According to RPBE//r²SCAN+rVV10, the reaction Al* + 3 F* + HI(g) → Al vacancy + AlF2I(g) + HF(g) at a top Al atom (originally bonded to 5 F) on non-crystalline AlF3 (periodic surface cell, 1.39 nm² in area) (remark: r2SCAN+rVV10 missed its lab check on which materials etch; one site of one small amorphous model) has a net reaction energy per atom removed of 2.70 eV.